First-principles data

MS-B86bl run on tetragonal CaPt2BP (space group #107), with the lattice vectors of CaCo2BP finished: near-Fermi-level density of states (DOS, window half-width ≈ 0.2 eV) = 0.319 states/eV per atom
WC run on trigonal Fe2Co (space group #164) finished: near-Fermi-level density of states (DOS, window half-width ≈ 0.2 eV) = 0.437 states/eV per atom, spin polarization near the Fermi level = -14.75 %, maximum site-projected spin moment = 2.719 μB
vdW-DF-C09 run on trigonal MgYCu2Si2 (space group #164), with the lattice vectors of MgYPt2Si2 finished: near-Fermi-level density of states (DOS, window half-width ≈ 0.2 eV) = 0.358 states/eV per atom
SOGGA run on orthorhombic Be4ZrTi (space group #71), under biaxial strain of +0.5% in the (001) plane finished: near-Fermi-level density of states (DOS, window half-width ≈ 0.2 eV) = 0.553 states/eV per atom, ΔE vs. the undeformed cell = 0.540 meV/atom, avg. in-plane stress (+ = tension) = 1.401 GPa
DFT (LDA) run on tetragonal AgCuZnPbSe4 (space group #82) finished: near-Fermi-level density of states (DOS, window half-width ≈ 0.2 eV) = 0.297 states/eV per atom
DFT (LDA) run on φ-AgIn2 (space group I4/mcm), -4.5% biaxial strain in the (110) plane finished: near-Fermi-level density of states (DOS, window half-width ≈ 0.2 eV) = 0.344 states/eV per atom, avg. in-plane stress (+ = tension) = -6.030 GPa
LAK run on hexagonal TaCuGe (space group #194), with the lattice vectors of ZrCuGe finished: near-Fermi-level density of states (DOS, window half-width ≈ 0.2 eV) = 0.363 states/eV per atom
DFT-HSE06 run on tetragonal yttrium dicarbide (space group #139), uniaxially strained by +1% along [110] finished: near-Fermi-level density of states (DOS, window half-width ≈ 0.2 eV) = 0.224 states/eV per atom, avg. Fermi velocity vF = 10.51 10⁵ m/s, ΔE vs. the undeformed cell = 0.840 meV/atom, applied uniaxial stress (σ > 0 for tension) = 1.950 GPa
DFT-r2SCAN run on BaSr4 (space group R-3m) finished: near-Fermi-level density of states (DOS, window half-width ≈ 0.2 eV) = 1.373 states/eV per atom, Drude plasma energy ħω_p averaged over directions = 1.933 eV, Drude plasma frequency for light polarized in the basal plane = 1.856 eV, ħω_p,c = 2.079 eV, ρ × λ (directional average) = 37.27 10⁻¹⁶ Ω m², (ρλ)_ab = 41.35 10⁻¹⁶ Ω m²
r²SCAN+rVV10 run on Hf3VP4 (space group P3m1), on the lattice of Hf3TiP4 finished: near-Fermi-level density of states (DOS, window half-width ≈ 0.2 eV) = 0.457 states/eV per atom, spin polarization near the Fermi level = 44.59 %, maximum site-projected spin moment = 1.704 μB
DFT-r2SCAN run on SrIrGe3 (space group I4mm), on the lattice of SrNiGe3 finished: near-Fermi-level density of states (DOS, window half-width ≈ 0.2 eV) = 0.315 states/eV per atom, Drude plasma energy ħω_p averaged over directions = 4.280 eV, Drude plasma frequency for light polarized in the basal plane = 3.901 eV, ħω_p,c = 4.952 eV, ρ × λ (directional average) = 18.90 10⁻¹⁶ Ω m², (ρλ)_ab = 23.24 10⁻¹⁶ Ω m²
SCAN run on L12 Pt3Sn (space group Pm-3m) finished: near-Fermi-level density of states (DOS, window half-width ≈ 0.2 eV) = 0.293 states/eV per atom, avg. Fermi velocity vF = 3.455 10⁵ m/s
DFT-HSE06 run on tetragonal MnPbAl2 (space group #139), with the lattice vectors of MnGaAl2 finished: near-Fermi-level density of states (DOS, window half-width ≈ 0.2 eV) = 0.280 states/eV per atom, spin polarization near the Fermi level = 8.35 %, maximum site-projected spin moment = 3.896 μB
DFT-r2SCAN run on rhombohedral SrTl2Sb2 (space group #166) finished: near-Fermi-level density of states (DOS, window half-width ≈ 0.2 eV) = 0.121 states/eV per atom
PBEsol+SOC run on trigonal Ni2AgGa2 (space group #164), with the lattice vectors of Pt2AgGa2 finished: near-Fermi-level density of states (DOS, window half-width ≈ 0.2 eV) = 0.566 states/eV per atom
DFT-HSE06 run on Ta5Mo2 (space group I4/mmm) finished: near-Fermi-level density of states (DOS, window half-width ≈ 0.2 eV) = 0.915 states/eV per atom